Computed values

Within r²SCAN, Sc6Rh7Ga16 (Fm-3m) is found to have a colour CIELAB (L*) of 77, a colour CIELAB (a*) of -2, a colour CIELAB (b*) of 8 and a colour CIELAB (C*) of 8.